## V3CoNi2Si3 (P3m1), (11-20) surface, 7.4 Å film
LDA results
average DOS within approximately ±0.2 eV of the Fermi level: 0.840 states/eV per atom

## barium rhodium bismuth oxide BaRhBiO6 (P312), (11-20) surface plane, film thickness 5.4 Å
LDA results
remark: doubtful: it includes the strain energy of another functional's geometry
surface formation energy: 0.8 J/m²

## InSbTe4 (C2/m), (010) surface plane, film thickness 8.6 Å
HSE06 results
average DOS within approximately ±0.2 eV of the Fermi level: 0.273 states/eV per atom

## AuBa2BrO2 (R-3m), neutral gold-on-bromine antisite (AuBr), 24-atom supercell, referenced to the pure elements
PET-OMat-S (machine-learned potential) results
formation energy E_f: 3.2 eV

## As4Ga4HgS (R3m), (11-20) surface plane, film thickness 8.0 Å
r2SCAN+rVV10 results
calculated minimum direct energy gap: 1.566 eV

## NpIr2Si2 (P4/nmm), (100) surface, 4.1 Å film
r2SCAN results
remark: not the ground state
net spin moment: 0.7 μB per atom

## D022 NbPd3, hafnium dopant on a palladium site (HfPd) (site 1 of 2), on 1 of 27 sublattice sites
PBEsol results
substitution energy E_sub: 0.4 eV

## intermetallic TaIrCoAl (R3m), neutral iridium monovacancy (VIr), supercell of 32 atoms
PBEsol results
avg. 1NN radial relaxation around the defect (+ outward, − inward): -0.097 Å
maximum atomic displacement in the host lattice: 0.123 Å

## intermetallic Ce2Ru2Al (Cmce), (010) surface plane, film thickness 9.9 Å
HSE06 results
work function Φ: 2.4 eV

## rhombohedral arsenic tritelluride
PBE0 results
remark: doubtful
calculated width of the largest electronic gap close to E_F: 1.016 eV
calculated HOMO-LUMO energy gap ΔE_HL: 1.016 eV
lab value: As2Te3 (amorphous): optical gap = 0.83 eV (300 K, liquid quenched)

## CdO5SiSn (C2/c), neutral silicon monovacancy (VSi), 48-atom supercell, referenced to the pure elements
PBEsol results
formation energy E_f: 12.4 eV

## ordered Mo0.5W0.5STe (P-6m2), chromium dopant on a molybdenum site (CrMo), on 1 of 4 sublattice sites
r2SCAN results
remark: doubtful: it includes the strain energy of another functional's geometry
substitution energy E_sub: 0.9 eV

## CoPt6Ni5 (Cmmm), (010) surface, 17.1 Å film
EAM (force field) results
surface formation energy: 2.5 J/m²

## Cl8GeSn2 (P2_1/c)
HSE06 results
remark: doubtful: it includes the strain energy of another functional's geometry
enthalpy of formation: -0.9 eV/atom

## intermetallic LaRhAgGa2 (P4/nmm), (100) surface plane, film thickness 6.5 Å
HSE06 results
average DOS within approximately ±0.2 eV of the Fermi level: 0.462 states/eV per atom

## intermetallic CoCuSn2 (P-6m2), (11-20) surface plane, film thickness 10.0 Å
PBEsol results
calculated electronic band gap: 0.0 eV